Simulation summary

## As4Se3S3, freestanding sheet
HSE06 results
remark: doubtful
electron affinity: 3.4 eV

## SbInSe2Te, sheet
revPBE+D3(BJ) results
remark: doubtful
electron affinity: 4.7 eV

## MoW3Se6Te2, freestanding sheet, +2% uniaxial strain in its plane, at right angles to a shortest lattice vector
r²SCAN results
remark: doubtful
electron affinity: 3.5 eV

## MoSe2, freestanding sheet, +1.2% uniaxial strain in its plane, at right angles to a shortest lattice vector
HSE03 results
electron affinity: 3.8 eV

## In2SeS, freestanding sheet
LAK results
remark: doubtful
electron affinity: 4.4 eV

## HfZrSn4S12, freestanding sheet, +4% uniaxial strain along a shortest lattice vector, other dimensions held
LAK results
electron affinity: 5.6 eV

## SnSSe, freestanding sheet
PBE results
remark: doubtful
electron affinity: 5.5 eV

## As2Te3, freestanding sheet, +1.5% uniaxial strain along a shortest lattice vector
HSE06 results
electron affinity: 4.1 eV

## ZrAsBr, freestanding sheet, +2.4% uniaxial strain in its plane, at right angles to a shortest lattice vector, other dimensions held
PBEsol results
remark: doubtful
electron affinity: 3.6 eV

## Hf3S4Se2, freestanding sheet
WC results
remark: doubtful
electron affinity: 5.0 eV

## HfO2, freestanding sheet
LDA results
electron affinity: 3.3 eV

## SnS2, sheet, +1.6% uniaxial strain along a shortest lattice vector, other dimensions held
PBEsol results
electron affinity: 5.3 eV